Calculated properties

gaseous NFBr (name: bromofluoronitrogen) was studied in G0W0@ωB97X-D3(BJ)//ωB97X-D3(BJ) (remark: not checked against measurements), where its binding energy of the occupied level numbered 7 from the HOMO, degenerate sets counted once equals 13.4 eV, its binding energy of the occupied level numbered 8 from the HOMO, degenerate sets counted once equals 16.9 eV, its binding energy of the occupied level numbered 9 from the HOMO, degenerate sets counted once equals 17.6 eV, its binding energy of the occupied level numbered 10 from the HOMO, degenerate sets counted once equals 18.0 eV, its binding energy of the occupied level numbered 11 from the HOMO, degenerate sets counted once equals 18.1 eV and its binding energy of the occupied level numbered 12 from the HOMO, degenerate sets counted once equals 18.4 eV.
Within G0W0@ωB97X-D3(BJ)//ωB97X-D3(BJ), gaseous PMe2(tBu) (name: (tert-butyl)dimethylphosphine) is found to have a binding energy of the occupied level numbered 7 from the HOMO, degenerate sets counted once of 13.8 eV, a binding energy of the occupied level numbered 8 from the HOMO, degenerate sets counted once of 14.2 eV, a binding energy of the occupied level numbered 9 from the HOMO, degenerate sets counted once of 14.9 eV, a binding energy of the occupied level numbered 10 from the HOMO, degenerate sets counted once of 15.2 eV, a binding energy of the occupied level numbered 11 from the HOMO, degenerate sets counted once of 15.6 eV and a binding energy of the occupied level numbered 12 from the HOMO, degenerate sets counted once of 16.9 eV.